MgPdInSb3 (magnesium palladium indium antimonide) (P21) by r2SCAN+rVV10 => volume 25.0 Å³ per atom
U2Pt3Si (uranium platinum silicide) (P63/mmc) by the learned potential PET-OMATPES, at its own relaxed structure and not DFT's => volume in a learned potential, at its own relaxed structure 18.18 Å³ per atom, formation energy in a learned potential, at its own relaxed structures -0.878 eV per atom, energy above rivals in a learned potential, at its own relaxed structures 84 meV per atom